Computed values

When Pb₈Se₃STe₄ (I4/mmm, no. 139) is calculated with r2SCAN (remark: doubtful: the cell and its end members may not have kept one structure), the formation energy referenced to the P4/mmm phases of Pb₂SeTe and Pb₂STe is -0.507 meV/atom.